DFT results

r2SCAN gives a (010)-oriented wolframite-type scandium tantalate surface a r2SCAN molecular adsorption energy of H<sub>2</sub> of -0.14 eV.